Crystal & Symmetry & System & Theory & Result \\
\hline
CaMgCdSb$_{2}$ & #8 & - & HSE06@PBE & computed energy band gap 1.17 eV \\
scheelite-type YVO4 & I41/a & - & hybrid DFT (HSE06) & formation energy from the elements -3.16 eV/atom \\
Be$_{5}$Cu & #216 & on the lattice of Be5Pd & DFT (r2SCAN) & e-ph coupling constant 0.354; mean free path of electrons at 300 K 15.91 nm \\
CrIr$_{2}$ & #69 & - & MS-B86bl & DOS near E$_{F}$ (about ±0.4 eV) 0.904 states/eV per atom \\
CsKPb$_{2}$O$_{3}$ & #5 & - & r2SCAN+rVV10 & formation energy from the elements -1.43 eV/atom \\
Mg$_{2}$Cd$_{2}$STe$_{3}$ & #8 & -2.4% biaxial strain in the (001) plane & hybrid DFT (HSE06) & computed energy band gap 2.01 eV \\
K₂NaSc₃Se₆ & Cm & - & DFT (r2SCAN) & calculated density 3.862 g/cm3; mean nearest-neighbour (NN) spacing 2.827 Å; lattice parameter a 6.857 Å; unit cell dimension b 11.88 Å; unit cell dimension c 7.836 Å; β angle of the conventional unit cell 106.9 ° \\
Mo$_{2}$N & #162 & on the lattice of V2N & PET-OMat-S (machine-learned potential) & frequency of the lowest Γ-point optical mode (negative values denote imaginary frequencies) 144.7 cm-1 \\